First-principles data

With RPBE ΔSCF on r2SCAN+rVV10 geometries, we obtain for an O atom (in C4H10AlO; bonded to C and Al, and to Ir of the surface) of reacted AlMe2(OiPr) (split into C4H10AlO (on Ir and O) and CH3 (on O)) on O-covered Ir(111) (0.25 ML, fcc sites, 2×2) (coverage 0.98 × 10¹⁴ cm⁻²) (remark: its lab check passed, but had no case like this; other products may be lower) an O 1s binding energy (referenced to the Fermi level, calibrated to one measured line) of 530.87 eV.
With ωB97M-V//r2SCAN+rVV10 with a CCSD(T) cluster correction, we obtain for the etch step (*O)3Si(OH) + HBr(g) → (*O)3SiBr + H2O(g) (HBr replacing OH) on OH-covered SiO₂ (101) surface (α-cristobalite model) with 4.9 (Si-O)3Si-OH groups per nm² (1.63 nm^2 surface supercell) (remark: not checked against measurements) a reactant adsorption energy before reaction (negative means binding) of -0.26 eV, an overall reaction energy, separated reactants to separated products of 0.39 eV, an energy of the adsorbed product state with respect to the separated reactants of -0.18 eV and an E_des(product) of 0.57 eV.
With r2SCAN with semicore states, we obtain for an O atom (bonded to 2 Ga and 1 Zn at 1.82 to 2.00 Å) in amorphous InGaZnO4 (cooled at 3 K/ps) (defect-free, quenched sample 7) (remark: such values missed their lab check; a learned potential made the glass) a ¹⁷O NMR quadrupolar coupling parameter C_Q of 4.61 MHz.
With PBE0-D3(BJ) on r2SCAN+rVV10 geometries, we obtain for the reaction Si-O + NH3 → Si-NH2 + H-O of one molecule with one Si-O bond in phosphorus-doped oxide (PSG) with 1 P per 8 Si (Si₃₂P₄O₇₄ cell) (a single typical 1.6 Å bond between the attacked Si (bound to 4 O) and the leaving O (bound to 2 Si, bond angle 161°)) (remark: barely checked against measurements; the glass is a bond-switching model; probably about 0.2 eV too low, to judge by coupled cluster on molecules; the attacked bond doesn't fully break) a relative TS energy ΔETS (w.r.t. the gas-phase reactant and guest-free glass) of 2.00 eV and an activation energy relative to the molecule's lowest-energy state next to the bond of 2.39 eV.
With HSE06 on r2SCAN+rVV10 geometries, we obtain for wurtzite-structure Ga₀.₇₅Sc₀.₂₅N with 12.5% of its cation sites occupied by B (stress-free, single Ga₃₀Sc₁₂B₆N₄₈ special quasirandom structure, lowest-barrier path found without constraints for polarization reversal in 48 formula units) (remark: not checked against measurements) an energy barrier for polarization reversal of 58.2 meV per formula unit.
With transition-state theory on rev-vdW-DF2//r2SCAN+rVV10, we obtain for MoO2Cl2 adsorbed on a full inhibitor layer of ethanol (bound by EtOH → C2H5O* + ½ H2; 6.7 per nm²), less one molecule per cell, on clean TiN(100) (supercell area 1.78 nm², p_gas = 10 Pa) (remark: not checked against measurements; with estimated vibrations) a common logarithm of the fraction of sites occupied by the intact molecule at equilibrium at 400 °C, disregarding reactions of 0.0.
With DD-RSH-CAM, we obtain for Alᵢ in trigonal tellurium a nearest-neighbour Al–Te distance, charge state +3 of 2.61 Å, a nearest-neighbour Al–Te distance, charge state +1 of 2.60 Å and a nearest-neighbour Al–Te distance, charge state 0 of 2.59 Å.
Calculations on the surface reaction NH(ads) → H(ads) + N(ads) on Si-terminated t-MoSi₂(112), t = tetragonal with optB88-vdW//rev-vdW-DF2 (remark: not checked against measurements; the surface itself rearranges) yield a reaction energy with each species adsorbed separately of -0.09 eV.
With transition-state theory on r2SCAN+rVV10 (no better than guessing on published processes), we obtain for the initial uptake of tetrakis(tert-butoxo)hafnium after the inhibitor trimethoxy(propyl)silane (100 Pa; a layer with a one-molecule gap in each cell wherever it stays) on clean (0001) surface of ruthenium in comparison with amorphous HfO₂ bearing 6.7 OH per square nanometer (at 10 Pa precursor) (remark: this method missed its lab check on sticking probabilities; first steps on ideal surfaces, not a film's selectivity; one patch of a glass that a learned potential made; this approach missed its lab check on selectivity; uptake on Ru(0001) may be too high) a log10 of the uptake selectivity for Ru(0001) over HfO₂ (ratio of rates) at 150 °C of 11.7.
With ωB97M-V on a saddle from the learned potential OrbMol-v2, we obtain for the gas-phase ligand-exchange reaction RuOF₄ + BH₃ → RuH(O)F₃ + BH₂F (remark: not checked against measurements; DFT didn't confirm this saddle) an Eel(TS) − ΣE_el(isolated reactants) for the singlet path of -20.3 kJ/mol.
Calculations on Cu on Al's site in α-Al2O3 in R-3c (charge +1, spin 1/2, about C1 symmetry, nucleus: Cu with 6 O at 1.86 to 1.99 Å, part of the defect and with the most spin) with PBEsol on HSE06 geometries yield a Voronoi spin population of the atom of 0.408 electrons.
With r2SCAN-D4//ωB97X-D3(BJ), we obtain for cleavage of the PtBr–O bond in gas-phase PtOBr (remark: not checked against measurements; a ground state's spin is unsure) a bond dissociation energy at 0 K of 4.68 eV.